Calculations on the (010) surface of Nb5AlC2 (Immm) with DFT (r2SCAN) yield an E_vac − EF of 3.51 eV.